Calculated properties

YAH (YAlO3) was studied in r²SCAN, where its computed bandgap equals 4.43 eV.

Within SevenNet-l3i5 (machine-learned potential), SnSi2C3 (P3m1) is found to have a compression modulus of 149 GPa.

Within MACE-MPA-0 (machine-learned potential), tetragonal ordered Zr0.5Ti0.5O2 (P-4m2, #115) is found to have a ΔH_f of -3.22 eV/atom. Measurements on ZrTiO4 (Pbcn) find a formation enthalpy of -2024.1 kJ/mol (298 K).

trigonal RhNi2 (P-3m1, #164) was studied in PET-OMat-S (machine-learned potential), where its polycrystalline shear modulus in the Voigt-Reuss-Hill approximation equals 107.2 GPa, its Young's modulus (Voigt–Reuss–Hill average) equals 274.9 GPa, its single-crystal elastic constant C11 equals 377.2 GPa, its single-crystal elastic constant C12 equals 146.6 GPa, its single-crystal elastic constant C13 equals 114.8 GPa and its single-crystal elastic constant C33 equals 392.0 GPa.

orthorhombic ordered TiSi0.5Ge1.5 (C222, #21) (-1% (001) biaxial strain) was studied in PBEsol, where its V/N equals 14.8 Å³/atom.

Within r²SCAN+D3(BJ), trigonal NbHfS4 (P-3m1, #164) is found to have a mass density of 5.338 g/cc, a nearest-neighbor distance averaged over all atoms of 2.503 Å, a length of lattice vector a of 3.501 Å, a length of lattice vector c of 11.71 Å and a Hf-site bond length averaged over the 6 nearest neighbours of 2.509 Å.

Within mBJ, trigonal ordered Cd0.2Zn0.8S (P3m1, #156) (+2% (0001) biaxial strain) is found to have an electron band mass of 0.36 m₀.

Within LDA, tetragonal ordered Hf0.75Ti0.25S2 (I-42m, #121) is found to have a computed bandgap of 0.56 eV.